At the r²SCAN+rVV10 level, F-43m GaP(100) on R-3 BaSnF6(10-10) shows a work of separation per unit area of 0.36 J m-2, a shortest interatomic distance across the interface of 2.23 Å and an interface dipole Δ of 0.51 eV.
At the DFT-r2SCAN level, an YNi5/AlN(0001) Schottky junction shows a specific interface energy γ_i of 1.65 J m-2.
According to r²SCAN+rVV10, WC-terminated W2C(110) covered by Ag(001) has an interface separation energy of 2.32 J m-2, a work of adhesion (limited to the metal's work of cohesion) of 2.32 J m-2, a wetting angle of 38 degrees and a metal–substrate distance of 1.72 Å.
According to HSE06 + spin-orbit coupling, the InAs0.4375Sb0.5625/InAs0.75Sb0.25 heterojunction on a (110) InP0.375Sb0.625 substrate (remark: a layer has next to no gap) has a conduction band offset (second layer relative to the first layer) of -0.311 eV, a valence band offset (first layer relative to the second layer) of 0.173 eV, a calculated band gap E_g of the first layer of 0.032 eV and a calculated band gap E_g of the second layer of -0.106 eV.